First-principles data

crystal & space group & case & functional & remark & DOS within ~0.4 eV of E$_F$ [states/eV per atom] \\
\hline
monoclinic Ni$_2$Co$_2$SiGe & Pm & +1.5% strain along the [001] axis, no transverse cell relaxation & revPBE & doubtful & 0.761 \\